DFT results

With PBEsol on HSE06 geometries, we obtain for the (B_N + H_i) complex in h-BN (at the measured lattice, charge 0, spin 1/2, about Cs symmetry, nucleus: B with 2 N at 1.43 to 1.44 Å and 1 B at 1.59 Å, 1.59 Å from the atom with the most spin, mean of 2 alike) an isotropic ¹¹B hyperfine coupling a of -10.8 MHz, an axial ¹¹B hyperfine coupling b (A∥ = a + 2b) of 3.25 MHz, a quadrupole coupling eQVzz/h of ¹¹B of 4.23 MHz and a net spin on the atom (in its Voronoi cell) of 0.031 electrons.